{"compound": "Cu(CF2C(O)CHC(CF3)O) adsorbed on Al/Cu-terminated η2-CuAl(001) (axes b < c < a)", "method": "rev-vdW-DF2", "shortest bond from adsorbate Cu to surface Cu [angstrom]": 2.42, "closest Cu(ads)–Al(surf) contact [angstrom]": 2.44, "closest O(ads)–Al(surf) contact [angstrom]": 1.85, "closest C(ads)–Al(surf) contact [angstrom]": 2.13, "longest O–C bond in the adsorbed species [angstrom]": 1.34, "max. C-C bond length (adsorbate) [angstrom]": 1.51}